First-principles data

compound	space group	system	theory	remark	result
wurtzite GaN	P6_3mc, No. 186	Mg-Sn pair (Mg(Ga)–Sn(Ga)), charge 0, atom: N with 2 Ga at 1.93 Å, 1 Sn at 2.01 Å and 1 Mg at 2.06 Å, 2.0 Å from the defect	r2SCAN ΔSCF	such values missed their lab check	core-level N 1s binding-energy shift (relative to the perfect crystal) -0.18 eV; initial-state part of the N 1s shift (relative to the perfect crystal) -0.22 eV; final-state (screening) part of the N 1s shift (relative to the perfect crystal) 0.04 eV
β-Si3N4 (0001) with surface densities of 6.0 nm⁻² for NH2 and 6.0 nm⁻² for NH	-	N atom (in C8H21N3Ta; bonded to 2 H and Ta) of the adsorbed product of the step N-Ta(NtBu)(NEt2)2* + NH3 → N-Ta(NtBu)(NH2)(NEt2)* + HNEt2 (earlier: Ta(NtBu)(NEt2)3 binds at N-H and loses NEt2 as HNEt2), adsorbed at an areal density of 0.67/nm²	r2SCAN ΔSCF on r2SCAN+rVV10 geometries	not checked against measurements; the product may have lower forms	core-level N 1s binding-energy shift (relative to N bonded to 3 H in gaseous NH3) -3.00 eV; initial-state part of the N 1s shift (relative to N bonded to 3 H in gaseous NH3) -0.36 eV; final-state (screening) part of the N 1s shift (relative to N bonded to 3 H in gaseous NH3) -2.64 eV
pristine TiN (100) facet	-	N atom (in C9H17HfN2; bonded to 2 C and Hf, and to Ti of the surface; one of 2 alike) of the adsorbed product of the step HfCp(NMe2)3 → Hf(C5H5)(NMe2)2* + NMe2*, adsorbed at an areal density of 0.86/nm²	PBEsol ΔSCF on r2SCAN+rVV10 geometries	not checked against measurements; the program warned about the relaxation's electronic state; the product may have lower forms; the hole is probably overscreened in this small cell	core-level N 1s binding-energy shift (relative to N bonded to 2 C and Hf in gaseous HfCp(NMe2)3, a mean over 3 such atoms, after adding the adsorbate-free surface's work function) -0.89 eV
rhombohedral perovskite LaAlO3	-	Mg-N pair (Mg(Al)–N(O)), charge +2, atom: N with 2 O at 1.46 to 1.51 Å, 1 Al at 1.84 Å and 2 La at 2.42 to 2.66 Å, part of the defect	PBEsol ΔSCF on r2SCAN geometries	such values missed their lab check	core-level N 1s binding-energy shift (relative to N on O's site at charge -1) 6.35 eV